With DFT-r2SCAN, we obtain for hexagonal ZnO (P63mc) in which Pb substitutes for 1.39% of the Zn (dopant concentration 5.9×10²⁰ cm⁻³) (periodic array of neutral dopants, at the undoped r2SCAN lattice) (remark: not checked against measurements) a mean linear lattice strain if the cell were freed of 0.261 %, a lattice strain along c if the cell were freed of 0.355 %, a lattice strain perpendicular to c if the cell were freed of 0.214 %, a linear lattice strain per dopant density of 4.44 Å³ and a computed change in the band gap from the dopants' lattice strain alone of -0.013 eV.

With rev-vdW-DF2, we obtain for 6-layer AbACaCAbABcBCaCAbA MoS₂ (sites labeled bottom to top, uppercase for anions and lowercase for cations) (remark: not checked against measurements) a lattice constant (fixed at the lone layer's) of 3.163 Å, an electrostatic potential step (vacuum above minus below) of -190.1 mV and an out-of-plane 2D polarization (positive upward) of -1.683 pC/m.

With PBEsol ΔSCF on r2SCAN+rVV10 geometries, we obtain for an O atom (in Cl2MoO2; bonded to Mo) of reacted MoO2Cl2 (inserted into a surface Ge-Ge bond) on Ge(100)-(2×1), with one H on each dimer atom (coverage 0.78 per nm²) (remark: not checked against measurements; other products may be lower; less sure, as electrons probably drifted into a level that the hole pulls down) a core-level O 1s binding-energy shift (relative to O bonded to Mo in gaseous MoO2Cl2) of -2.86 eV.

With r2SCAN on r2SCAN+rVV10 geometries, we obtain for an N atom (bonded to 2 C and Zr) of intact adsorbed Zr(NEtMe)4 on pristine Ru(0001) (adsorbed at a surface density of 0.63 × 10¹⁴ per cm²) a Bader charge of N (ground state) of -1.30 e.

Calculations on the metal atom (of those within 4 Å) whose 1s level changes most at interstitial H (charge +1) in InGaZnO₄ (amorphous) with HSE06 ΔSCF on r2SCAN geometries (remark: not checked against measurements; a learned potential made the glass; without the cell's charged background, about 0.2 eV higher per unit of positive charge; some sites aren't minima in HSE06; some sites include a lasting rearrangement of the glass) yield a core-level Zn 2p binding-energy shift (relative to its element's mean in the defect-free film, mean over 27 sites where that is Zn) of 0.15 eV, a core-level Zn 2p binding-energy shift (relative to its element's mean in the defect-free film, lowest of 27 sites where that is Zn) of -0.46 eV, a core-level Zn 2p binding-energy shift (relative to its element's mean in the defect-free film, highest of 27 sites where that is Zn) of 0.71 eV and a core-level Zn 2p binding-energy shift (relative to its element's mean in the defect-free film, mean over the 9 sites where it's bonded to 5 O) of 0.07 eV.

With r2SCAN+rVV10//rev-vdW-DF2, we obtain for CH₃I* → CH₃* + I* on Co/Si-terminated CoSi₂(110) (remark: not checked against measurements) a reaction energy (each species adsorbed separately) of -1.43 eV.

Calculations on an O atom (bonded to 2 Ga and 1 Zn; 3.10 Å from the defect) at interstitial H (charge +1; as a hydroxyl; nearest metals Ga at 2.5 Å, In at 2.5 Å, Ga at 2.8 Å, Zn at 2.9 Å and In at 2.9 Å) in amorphous indium gallium zinc oxide with an atomic ratio of In:Ga:Zn = 2:1:3 with DFT-r2SCAN (remark: not checked against measurements; a learned potential made the glass; without the cell's charged background, about 0.2 eV higher per unit of positive charge; with the core hole its sign may differ) yield an initial-state O 1s binding-energy shift (relative to its element's mean in the defect-free film) of 0.43 eV and an initial-state O 1s binding-energy shift (relative to the same atom without the defect) of -0.02 eV.

With HSE06 ΔSCF on r2SCAN+rVV10 geometries, we obtain for an Al atom (in AlCl2; bonded to 2 Cl, and to 2 O of the surface) of reacted AlCl3 (split into AlCl2 (on Hf and O) and Cl (on Hf)) on clean monoclinic HfO₂(001) slab (adsorbed at a surface density of 0.95 × 10¹⁴ per cm²) (remark: its lab check passed, but had no case like this; the surface is metastable, as it has a lower form; its calibration, in a metal, may not carry over; other products may be lower) a core-level Al 2p3/2 binding energy (from the vacuum level of the adsorbate-free surface, calibrated to one measured line) of 79.41 eV.

With r2SCAN+rVV10, we obtain for the etch step (*O)3SiF + HF(g) → (*O)2SiF2 + *OH (HF breaking the Si-O back bond) on α-cristobalite SiO2(101) with 4.9 NH2 per nm² (1.63 nm² cell) (remark: the surface is metastable, as it has a lower form) a Si-F distance at the transition state (a bond that the reaction forms) of 1.91 Å, a O-H distance at the transition state (a bond that the reaction forms) of 1.12 Å, a F-H distance at the transition state (a bond that the reaction breaks) of 1.26 Å, a Si-O distance at the transition state (a bond that the reaction breaks) of 1.75 Å and a lower bound on the transition state's imaginary frequency of 558 cm-1.

Calculations on carbon-doped polar orthorhombic HfO₂ (space group Pca2_1), C on 3.12% of anion sites, compensating V_O on 3.12% of O sites (fully relaxed Hf₃₂C₂O₆₀ supercell) with DFT-r2SCAN yield a mean static permittivity (at fixed strain) of 23.2, a static permittivity along the long axis a (at fixed strain) of 20.1, a static permittivity along b (at fixed strain) of 25.1 and a static permittivity along the polar axis c (at fixed strain) of 24.5.

With harmonic transition-state theory on rev-vdW-DF2, we obtain for the reaction chd* → cyclo[CH2CHCHCHCHCH]* + H* on Mo(110) precovered with 1.7 PhEt per nm² (1.75 nm² cell, PhEt: ethylbenzene, chd: 1,3-cyclohexadiene) (remark: this method missed its lab check on clean surfaces' barriers; the layer rearranges into a higher form than its reference, and a lower one may exist; the search may have missed a lower arrangement of the layer; any barrier to entering the layer is left out; may be too fast, as any rise to the separated fragments isn't counted) a log10 of the reaction probability per collision from the gas (300 °C, if the layer doesn't block it) of 0.0.

Calculations on the reaction Rh(EtCp)(cod)* → Rh(cyclo[C(CHCH3)CHCHCHCH])(cod)* + H* on Rh(211) precovered with 11.2 H per nm² (1.78 nm² cell, cod: 1,5-cyclooctadiene) with rev-vdW-DF2 (remark: this method missed its lab check on clean surfaces' barriers; an adsorbate's ring lies on the surface, and has nearly left its metal) yield an activation barrier from the adsorbed reactant of 0.68 eV.